an O vacancy holding one H in amorphous In-Sn-Zn oxide (In:Sn:Zn = 1:1:1) (mean over sites) was studied in DD-PBE0 (remark: a learned potential made the glass; not checked against measurements), where its reaction energy per H for filling the vacancy from H2 gas (negative = favorable), charge state 0 when empty and +1 when filled, Fermi level at the CBM equals -0.13 eV and its reaction energy per H for filling the vacancy from H2 gas (negative = favorable), charge state +2 when empty and +1 when filled, Fermi level at the CBM equals -0.58 eV.

Within hybrid DFT (HSE06), an O vacancy holding one H in amorphous In-Si oxide (In:Si = 5:1) (mean over 5 sites with 2 In + 1 Si around the site) (remark: a learned potential made the glass; not checked against measurements) is found to have a reaction energy per H for filling the vacancy from H2 gas (negative = favorable), charge state 0 when empty and +1 when filled, Fermi level at the CBM of -1.21 eV and a reaction energy per H for filling the vacancy from H2 gas (negative = favorable), charge state +2 when empty and +1 when filled, Fermi level at the CBM of 0.12 eV.

Within HISS, an O vacancy holding one H in amorphous Al-Sn-Zn oxide (Al:Sn:Zn = 1:2:4) (mean over sites) (remark: a learned potential made the glass; not checked against measurements) is found to have a reaction energy per H for filling the vacancy from H2 gas (negative = favorable), charge state 0 when empty and +1 when filled, Fermi level at the CBM of 0.02 eV and a reaction energy per H for filling the vacancy from H2 gas (negative = favorable), charge state +2 when empty and +1 when filled, Fermi level at the CBM of -1.01 eV.

Within DFT (r2SCAN), an O vacancy holding one H in amorphous Sn-Zn oxide (Sn:Zn = 1:1) (mean over sites) (remark: a learned potential made the glass; not checked against measurements) is found to have a reaction energy per H for filling the vacancy from H2 gas (negative = favorable), charge state 0 when empty and +1 when filled, Fermi level at the CBM of -0.30 eV and a reaction energy per H for filling the vacancy from H2 gas (negative = favorable), charge state +2 when empty and +1 when filled, Fermi level at the CBM of -0.24 eV.